Computed values

[r2SCAN] metal-insulator-metal stack (amorphous Al₂O₃, Mo(110) electrodes, O excess of 6.2 atoms/nm²), Al atom (bonded to 4 O at 1.78 to 1.90 Å and 1 Mo at 3.14 Å; 2.2 Å from the defect's centre; 2.4 Å into the amorphous Al2O3 from the electrode's outer plane) at an O vacancy (1.2 Å outside the electrode's outer plane) in a stack (remark: one small model of the interface; the stack has a lower, rebuilt form): Bader charge of Al (ground state) = 2.41 e, gain of electrons on the atom with a core hole (in the bands within about 1 eV of the Fermi level) = 0.07
[r2SCAN] Pd2Si (P-62m), Al migration by the interstitial mechanism: Bader charge of Al (at the transition state) = 1.98 e, magnetic moment of Al (at the transition state) = 0 μB, relaxation volume (at the transition state) = 24.8 Å³, shortest Al-Pd distance (at the transition state) = 2.35 Å, shortest Al-Si distance (at the transition state) = 2.43 Å
[r2SCAN on r2SCAN+rVV10 geometries] AlN(101̄0) slab with each top Al terminated by a single NH₂ and each top N by a single H, Al atom (in C2H8AlN2; bonded to N and C, and to 2 N of the surface) of the adsorbed product of the step N-AlEt2* + N2H4 → N-AlEt(NHNH2)* + C2H6 (earlier: AlEt3 monomer binds at N-H and loses Et as C2H6), coverage 1.08 per nm² (remark: the product may have lower forms): Bader charge of Al (ground state) = 2.37 e, Bader charge of Al (with the core hole, counting its charge) = 2.57 e, adsorbate's gain of Bader electrons with the core hole (which overstates the charge transfer) = 0.38
[r2SCAN on r2SCAN+rVV10 geometries] bare Al(111), surface Al atom (bonded to 7 Al, and to F of the adsorbate; 0.3 Å above the adsorbate-free surface's top heavy atom) beside reacted SF6 (split into F3S (with no bond to the surface) and 3 × F (on Al)), coverage 0.91 per nm² (remark: other products may be lower): Bader charge of Al (ground state) = 0.94 e, Bader charge of Al (with the core hole, counting its charge) = -0.28 e
[r2SCAN] ZnSe, H–Al complex (Hᵢ–Al_Zn), charge 0, atom: Al with 1 H at 1.62 Å and 4 Se at 2.44 to 2.79 Å, part of the defect: Bader charge of Al (ground state) = 2.19 e
[r2SCAN] antiferrodistortive SrTiO₃, Nb–Al complex (Nb_Ti–Al_Ti), charge 0, atom: Al with 6 O at 1.92 to 1.93 Å, part of the defect: Bader charge of Al (ground state) = 2.52 e
[r2SCAN on r2SCAN+rVV10 geometries] bare RuAl (110) substrate, surface Al atom (bonded to 6 Ru and 3 Al, and to Ru of the adsorbate; 0.1 Å below the adsorbate-free surface's top heavy atom; one of 2 alike) beside intact adsorbed (2,4-dimethylpentadienyl)(ethylcyclopentadienyl)ruthenium, coverage 1.00 per nm² (remark: partly dissociated, with a bond stretched by over 18%): Bader charge of Al (ground state) = 1.81 e, Bader charge of Al (with the core hole, counting its charge) = 0.36 e, range of the initial-state Al 2p3/2 shifts over the like atoms (highest less lowest) = 0.10 eV
[r2SCAN] TaN (P-62m), Al migration by the interstitial mechanism: Bader charge of Al (in the lowest state) = 2.19 e, magnetic moment of Al (in the lowest state) = 0 μB, relaxation volume (in the lowest state) = 15.7 Å³, shortest Al-N distance (in the lowest state) = 1.80 Å, shortest Al-Ta distance (in the lowest state) = 2.30 Å
[r2SCAN on r2SCAN+rVV10 geometries] hydroxyl-terminated alpha-Al₂O₃(11̄02) with 4.1 terminal and 4.1 bridging OH groups per square nanometer, surface Al atom (bonded to 6 O; 1.6 Å below the adsorbate-free surface's top heavy atom) beside reacted HF (split into F (on Al) and H (on O)), coverage 0.82 per nm² (remark: other products may be lower): Bader charge of Al (ground state) = 2.51 e, Bader charge of Al (with the core hole, counting its charge) = 2.97 e
[r2SCAN] rhombohedral LaAlO₃, vacancy–Si complex (V_O–Si_Al), charge +1, atom: Al with 5 O at 1.84 to 1.88 Å, 2.0 Å from the defect: Bader charge of Al (ground state) = 2.37 e, change in the Bader charge of Al (from the perfect crystal) = -0.15 e